Within DFT (PBEsol), Mg2NY (R-3m) is found to have an energy of formation of -0.3 eV per atom. CGe8Sn (R3m) was studied in HISS, where its density of states within about 0.2 eV of the Fermi level equals 0.050 states/eV per atom. Within MACE-MPA-0 (machine-learned potential), PdCuIn2 (P-3m1) is found to have a volume of 20 Å³ per atom. Ag3Sn (P63/mmc) was studied in DFT (PBEsol), where its resistivity at 300 K equals 9 μΩ cm. Measurements on Ag3Sn (Cu3Ti type (oP8), Pmmn) find a resistivity of 12.5 μΩ cm. Within HSE06 hybrid DFT, CuIr3 (R-3m) is found to have a computed band gap of 0.0 eV. CInZr2 (R-3m) was studied in r2SCAN meta-GGA, where its resistivity times mean free path, ρλ (in the basal plane) equals 15.28 10⁻¹⁶ Ω m² and its resistivity times mean free path, ρλ (along c) equals 59.75 10⁻¹⁶ Ω m². Within r2SCAN meta-GGA, AgBiCl2S (Cmcm) is found to have an energy of formation of -0.8 eV per atom. Mg2ZrRh4In (P4/mmm) was studied in PET-OMat-S (machine-learned potential), where its lowest optical phonon at the zone centre (negative if imaginary) equals 102.0 cm⁻¹.